Calculated properties

HgZn₇S₆Te₂ (space group #156), neutral Te antisite on the S site (Te_S) (site 2 of 6), 48-atom supercell, referenced to the pure elements
functional: DFT (PBE)
remark: doubtful: it includes the strain energy of another functional's geometry
E_form: 1.2 eV

Te (space group C2), neutral Te vacancy (site 1 of 2), under -2% of biaxial strain in the (11-20) plane, 24-atom cell, from the pure elements
functional: PBE+D3
remark: doubtful: it includes the strain energy of another functional's geometry
E_form: 0.6 eV

ordered Al₁.₅Ga₀.₅O₃ (space group #8), neutral O monovacancy (V_O) (site 2 of 6), 30-atom supercell, referenced to the pure elements
functional: DFT (r2SCAN)
E_form: 6.4 eV

CuBiOTe (space group P4/nmm), neutral Bi-on-Te antisite, 32-atom cell, from the pure elements
functional: MACE-MPA-0 (machine-learned potential)
E_form: 1.2 eV

GaNb₄Se₈ (space group #216), neutral Ga self-interstitial (Gaᵢ), 26-atom supercell, referenced to the pure elements
functional: DFT (PBE)
remark: doubtful: it includes the strain energy of another functional's geometry
E_form: 2.0 eV

ordered Sn₀.₅Ge₀.₂₅Si₀.₂₅ (space group #156), neutral Sn antisite on the Ge site (Sn_Ge) (next to 1 Si and 3 Sn), 32-atom supercell, referenced to the pure elements
functional: DFT (PBEsol)
E_form: 0.3 eV

ordered MgS₀.₅Se₀.₅ (space group #8), neutral Mg monovacancy (V_Mg) (site 6 of 6), 36-atom supercell, referenced to the pure elements
functional: DFT (r2SCAN)
E_form: 5.7 eV

RbAu4In2 (space group I4/mcm), neutral In-on-Au antisite, 28-atom cell, from the pure elements
functional: DFT (r2SCAN)
E_form: 0.0 eV

ordered Ta₁.₅Nb₀.₅O₅ (space group #6), neutral O monovacancy (V_O) (site 8 of 10), 28-atom supercell, referenced to the pure elements
functional: DFT (r2SCAN)
E_form: 6.3 eV

BiSbSeTe₂, neutral Bi antisite on the Se site (Bi_Se) in a sheet, 20-atom supercell, referenced to the pure elements
functional: MACE-MPA-0+D3(BJ) (machine-learned potential)
E_form: 1.5 eV

InGa₂Al₃As₆ (space group #1), neutral In antisite on the Al site (In_Al) (site 3 of 3), 24-atom supercell, referenced to the pure elements
functional: DFT (PBEsol)
E_form: 0.6 eV

CoZnTe₂ (space group #115), neutral Co self-interstitial (Coᵢ), referenced to the elemental phases, 32 atoms per supercell, biaxial ε_∥ = +3% in (001)
functional: PET-OMat-S (machine-learned potential)
E_form: 0.8 eV

β-Si₃N₄ (space group #176), neutral O interstitial defect (Oᵢ), 28-site supercell, μ_N at the N-rich limit
functional: PBE+D3(BJ)
remark: doubtful: it includes the strain energy of another functional's geometry
E_form: 1.5 eV

ordered Si₀.₈₇₅Ge₀.₁₂₅ (space group #8), neutral Si antisite on the Ge site (Si_Ge), 32-site supercell, μ_Si at the Si-rich limit
functional: PET-MAD-S 1.6 (machine-learned potential)
E_form: 0.1 eV

Ag, neutral N interstitial defect (Nᵢ), 27-atom supercell, referenced to the pure elements
functional: PET-OMat-S (machine-learned potential)
E_form: 3.0 eV

alpha-Ge₃N₄, neutral N monovacancy (V_N) (site 2 of 4), 28-site supercell, μ_Ge at the Ge-rich limit
functional: DFT (r2SCAN)
remark: doubtful: it includes the strain energy of another functional's geometry
E_form: 2.9 eV

Co23B6 (space group Fm-3m), neutral B vacancy, 29-atom cell, Co-rich
functional: DFT (PBE)
E_form: 1.0 eV

Nb₂VCN₂ (space group #139), neutral Nb antisite on the vanadium site (Nb_V), 30-atom supercell, referenced to the pure elements
functional: DFT (r2SCAN)
E_form: -0.1 eV

α-SnSe, neutral Sn monovacancy (V_Sn), 32-site supercell, μ_Se at the Se-rich limit
functional: r2SCAN+rVV10
remark: doubtful: it includes the strain energy of another functional's geometry
E_form: 1.6 eV

ordered Ga₀.₂₅In₀.₇₅N (space group #215), neutral Ga monovacancy (V_Ga), 32-atom supercell, referenced to the pure elements
functional: DFT (PBEsol)
remark: doubtful: it includes the strain energy of another functional's geometry
E_form: 7.2 eV

Ga₃AsN₂ (space group #36), neutral As monovacancy (V_As), 36-atom supercell, referenced to the pure elements
functional: DFT (PBEsol)
E_form: 3.0 eV

ordered Pd₃Zn₀.₅Hg₀.₅ (space group #187), neutral Zn antisite on the Pd site (Zn_Pd) (site 1 of 2), 24-atom supercell, referenced to the pure elements
functional: DFT-LDA
E_form: -0.9 eV

orthorhombic perovskite RbNbO₃, neutral Rb monovacancy (V_Rb), 30-atom supercell, referenced to the pure elements
functional: WC
remark: doubtful: it includes the strain energy of another functional's geometry
E_form: 4.9 eV

PtNiGeSi (space group #11), neutral Pt monovacancy (V_Pt), 32-atom supercell, referenced to the pure elements
functional: DFT (PBE)
E_form: 2.0 eV

InN, neutral N monovacancy (V_N), 36-site supercell, μ_N at the N-rich limit
functional: MACE-MPA-0 (machine-learned potential)
E_form: 1.2 eV

CrSi2 (space group P6422), neutral Cr vacancy, 27-atom cell, Cr-rich
functional: DFT (PBE)
E_form: 2.7 eV

WMoS₃Se (space group #156), neutral Se monovacancy (V_Se), 24-atom supercell, referenced to the pure elements
functional: DFT-LDA
remark: doubtful: it includes the strain energy of another functional's geometry
E_form: 2.8 eV

Hf2S3Se (space group P3m1), neutral S vacancy (site 2 of 3), 24-atom cell, from the pure elements
functional: PBE+D3(BJ)
E_form: 4.3 eV

K₂PtC₂ (space group #164), neutral O interstitial defect (Oᵢ), 30-atom supercell, referenced to the pure elements
functional: MACE-MPA-0 (machine-learned potential)
E_form: -1.3 eV

Zr4Al2CN (space group P-3m1), neutral N vacancy, 32-atom cell, from the pure elements
functional: PET-OMat-S (machine-learned potential)
E_form: 4.2 eV

ordered Ga₀.₅Al₀.₅Bi (space group #156), neutral Bi antisite on the Ga site (Bi_Ga), 36-atom supercell, referenced to the pure elements
functional: PET-OMat-S (machine-learned potential)
E_form: 0.8 eV

Cs₂CuF₆ (space group #225), neutral Cs monovacancy (V_Cs), 36-atom supercell, referenced to the pure elements
functional: DFT-LDA
remark: doubtful: it includes the strain energy of another functional's geometry
E_form: 7.4 eV